- gaseous SnMe(NH2)3⁺, doublet, cation of: triamido(methyl)tin: ωB97X-D3(BJ) Sn-C distance 2.087 Å, shortest Sn-N distance (center to ligand) 1.956 Å, longest Sn-N distance (center to ligand) 2.082 Å, smallest C-Sn-N angle 113 degrees, largest C-Sn-N angle 124 degrees, smallest N-Sn-N angle 77 degrees
- gaseous SnMe2F, name: fluorodimethyltin: ωB97X-D3(BJ) Sn-C distance (center to ligand) 2.149 Å, Sn-F distance 1.949 Å, C-Sn-C angle 113 degrees, C-Sn-F angle 102 degrees
- gaseous SnMe2(SiH3)⁻, singlet, anion of: dimethyl(silyl)tin: ωB97X-D3(BJ) Sn-C distance (center to ligand) 2.227 Å, Sn-Si distance 2.615 Å, C-Sn-C angle 94 degrees, C-Sn-Si angle 92 degrees
- gaseous SnMe3⁻, singlet, anion of: trimethyltin: ωB97X-D3(BJ) Sn-C distance (center to ligand) 2.229 Å, smallest C-Sn-C angle 93 degrees, largest C-Sn-C angle 94 degrees
- gaseous SnPhCl3: PBE0-D3(BJ) Sn-C distance (centre to ligand) 2.105 Å, Sn-Cl distance (centre to ligand) 2.311 Å, intrinsic atomic orbital charge on the central Sn 1.27 e, Bader charge on the central Sn 1.94 e
- gaseous SnMe(OH)2⁻, singlet, anion of: dihydroxo(methyl)tin: ωB97X-D3(BJ) Sn-C distance 2.212 Å, shortest Sn-O distance (center to ligand) 2.068 Å, longest Sn-O distance (center to ligand) 2.079 Å, smallest C-Sn-O angle 90 degrees, largest C-Sn-O angle 95 degrees, O-Sn-O angle 95 degrees
- gaseous SnMeF3⁻, doublet, anion of: trifluoro(methyl)tin: ωB97X-D3(BJ) Sn-C distance 2.159 Å, shortest Sn-F distance (center to ligand) 1.969 Å, longest Sn-F distance (center to ligand) 2.053 Å, smallest C-Sn-F angle 96 degrees, largest C-Sn-F angle 101 degrees, smallest F-Sn-F angle 93 degrees
- gaseous SnEt4, name: tetraethyltin: ωB97X-D3(BJ) Sn-C distance (center to ligand) 2.143 Å, smallest C-Sn-C angle 108 degrees, largest C-Sn-C angle 111 degrees
- gaseous SnMe(SiH3)⁻, doublet, anion of: methyl(silyl)tin: ωB97X-D3(BJ) Sn-C distance 2.241 Å, Sn-Si distance 2.599 Å, C-Sn-Si angle 90 degrees
- gaseous Sn(nBu)Cl3: PBE0-D3(BJ) Sn-C distance (centre to ligand) 2.136 Å, Sn-Cl distance (centre to ligand) 2.316 Å, intrinsic atomic orbital charge on the central Sn 1.25 e, Bader charge on the central Sn 1.89 e
- gaseous SnMe(NMe2)2⁻, singlet, anion of: bis(dimethylamido)(methyl)tin: ωB97X-D3(BJ) Sn-C distance (center to ligand) 2.217 Å, Sn-N distance (center to ligand) 2.142 Å, smallest C-Sn-N angle 94 degrees, largest C-Sn-N angle 95 degrees, N-Sn-N angle 99 degrees
- gaseous SnMe2: PBE0-D3(BJ) Sn-C distance (centre to ligand) 2.190 Å, intrinsic atomic orbital charge on the central Sn 0.64 e, Bader charge on the central Sn 0.89 e
- gaseous SnMeBr2⁻, singlet, anion of: dibromo(methyl)tin: ωB97X-D3(BJ) Sn-C distance 2.194 Å, Sn-Br distance (center to ligand) 2.632 Å, Br-Sn-Br angle 98 degrees, Br-Sn-C angle 92 degrees
- gaseous SnCp⁺, singlet, cation of: (cyclopentadienyl)tin: ωB97X-D3(BJ) Sn-C distance (center to ligand) 2.424 Å
- gaseous SnMe3(SiMe3)⁺, doublet, cation of: trimethyl(trimethylsilyl)tin: ωB97X-D3(BJ) Sn-C distance (center to ligand) 2.116 Å, Sn-Si distance 2.783 Å, C-Sn-C angle 117 degrees, C-Sn-Si angle 100 degrees
- gaseous SnMeBr2, name: dibromo(methyl)tin: ωB97X-D3(BJ) Sn-C distance 2.151 Å, Sn-Br distance (center to ligand) 2.475 Å, Br-Sn-Br angle 106 degrees, Br-Sn-C angle 106 degrees
- gaseous SnMe2Cl2⁻, doublet, anion of: dichlorodimethyltin: ωB97X-D3(BJ) Sn-C distance (center to ligand) 2.158 Å, Sn-Cl distance (center to ligand) 2.575 Å, C-Sn-C angle 107 degrees, smallest C-Sn-Cl angle 94 degrees, largest C-Sn-Cl angle 95 degrees, Cl-Sn-Cl angle 164 degrees
- gaseous SnMeF3⁺, doublet, cation of: trifluoro(methyl)tin: ωB97X-D3(BJ) Sn-C distance 2.410 Å, Sn-F distance (center to ligand) 1.857 Å, C-Sn-F angle 100 degrees, F-Sn-F angle 117 degrees
- gaseous Sn(tBu)⁻, triplet, anion of: (tert-butyl)tin: ωB97X-D3(BJ) Sn-C distance (center to ligand) 2.274 Å
- gaseous SnMe(NMe2)3⁻, doublet, anion of: tris(dimethylamido)(methyl)tin: ωB97X-D3(BJ) Sn-C distance (center to ligand) 2.182 Å, shortest Sn-N distance (center to ligand) 2.078 Å, longest Sn-N distance (center to ligand) 2.202 Å, smallest C-Sn-N angle 95 degrees, largest C-Sn-N angle 100 degrees, smallest N-Sn-N angle 89 degrees
- gaseous SnEt2Cl2, name: dichlorodiethyltin: ωB97X-D3(BJ) Sn-C distance (center to ligand) 2.116 Å, Sn-Cl distance (center to ligand) 2.330 Å, C-Sn-C angle 125 degrees, C-Sn-Cl angle 106 degrees, Cl-Sn-Cl angle 105 degrees
- gaseous SnMe(OH)3, name: trihydroxo(methyl)tin: ωB97X-D3(BJ) Sn-C distance 2.101 Å, Sn-O distance (center to ligand) 1.958 Å, C-Sn-O angle 113 degrees, O-Sn-O angle 106 degrees
- gaseous SnMe2(OMe)⁻, singlet, anion of: methoxodimethyltin: ωB97X-D3(BJ) Sn-C distance (center to ligand) 2.230 Å, Sn-O distance 2.085 Å, C-Sn-C angle 93 degrees, C-Sn-O angle 96 degrees
- gaseous SnMe(NH2)3: PBE0-D3(BJ) Sn-C distance (centre to ligand) 2.133 Å, shortest Sn-N distance (centre to ligand) 2.021 Å, longest Sn-N distance (centre to ligand) 2.032 Å, intrinsic atomic orbital charge on the central Sn 1.47 e, Bader charge on the central Sn 2.02 e